Calculated properties

Calculations on Sr2YAlO5 (space group Pnma, #62) with r²SCAN yield an E_form of -3.34 eV atom⁻¹. With r²SCAN, we obtain for YS2 (space group P21/c) an E_form of -2.00 eV atom⁻¹. Calculations on Cs6CdBr6Cl2 (space group Fm-3m, #225) with r²SCAN+rVV10 yield an E_form of -1.89 eV atom⁻¹. With r²SCAN+rVV10, we obtain for Y4FeAs4O (space group Cm, #8) an E_form of -1.84 eV atom⁻¹. With r²SCAN, we obtain for TiNbNi2 (space group R3m) an E_form of -0.30 eV atom⁻¹. With HSE06, we obtain for YbBeCl4 (space group Pnna) an E_form of -2.01 eV atom⁻¹. With r²SCAN, we obtain for AlBN2 (space group Pm, #6) an E_form of -1.12 eV atom⁻¹. With r²SCAN+rVV10, we obtain for MoSn3As6 (space group P-1, #2) an E_form of -0.06 eV atom⁻¹. Calculations on Ca4P2Se (space group Cc, #9) with r²SCAN yield an E_form of -1.62 eV atom⁻¹. Calculations on Y2PtZrO6 (space group Cm, #8) with r²SCAN yield an E_form of -3.09 eV atom⁻¹. With r²SCAN+U, we obtain for Ni2InGaO5 (space group Cmcm) an E_form of -1.64 eV atom⁻¹. With r²SCAN+U, we obtain for FeInMoO6 (space group P21, #4) an E_form of -1.80 eV atom⁻¹. Calculations on ZrRuP2 (space group Pbcn, #60) with r²SCAN+rVV10 yield an E_form of -0.99 eV atom⁻¹. Calculations on LaCr3 (space group Cmcm, #63) with r²SCAN yield an E_form of 0.06 eV atom⁻¹. Calculations on SrNi2C2 (space group Pbam, #55) with r²SCAN yield an E_form of -0.05 eV atom⁻¹. With r²SCAN, we obtain for Y2In3N5 (space group R3m, #160) an E_form of -0.51 eV atom⁻¹. Calculations on NaGaTe2 (space group I4/mcm, #140) with r²SCAN yield an E_form of -0.72 eV atom⁻¹. Calculations on HfW2O6 (space group P21/c, #14) with r²SCAN yield an E_form of -2.61 eV atom⁻¹. With r²SCAN+U, we obtain for BaMnF6 (space group R-3m, #166) an E_form of -3.29 eV atom⁻¹. Calculations on CdMoTe2 (space group Cm, #8) with r²SCAN+rVV10 yield an E_form of -0.36 eV atom⁻¹. With r²SCAN, we obtain for Na2CdSiO4 (space group I-42m, #121) an E_form of -2.19 eV atom⁻¹. Calculations on AuAlSi2 (space group P4/nmm, #129) with r²SCAN yield an E_form of 0.08 eV atom⁻¹. With r²SCAN+U, we obtain for Mn2FeRuO6 (space group Ibca, #73) an E_form of -1.70 eV atom⁻¹. Calculations on K2Cd4MnO4(ClO4)(OH)8 (space group P1, #1) with r²SCAN yield an E_form of -1.13 eV atom⁻¹. With r²SCAN+rVV10, we obtain for YInHfTe5 (space group P-1, #2) an E_form of -0.97 eV atom⁻¹. With r²SCAN, we obtain for BaY2Mg2C3 (space group P4/mmm, #123) an E_form of -0.15 eV atom⁻¹. With r²SCAN, we obtain for Mn2AlGe2 (space group P4/nmm, #129) an E_form of -0.10 eV atom⁻¹. With r²SCAN+rVV10, we obtain for Ti2Se5 (space group P21/m, #11) an E_form of -1.11 eV atom⁻¹. With r²SCAN, we obtain for YAl4N5 (space group P21, #4) an E_form of -1.64 eV atom⁻¹. Calculations on AlGe2N3 (space group Pca21, #29) with r²SCAN yield an E_form of -0.55 eV atom⁻¹. With r²SCAN+rVV10, we obtain for CuSnP (space group P4/nmm, #129) an E_form of 0.09 eV atom⁻¹. With r²SCAN, we obtain for Th3Mn9Fe2B4 (space group P6/mmm, #191) an E_form of -0.15 eV atom⁻¹.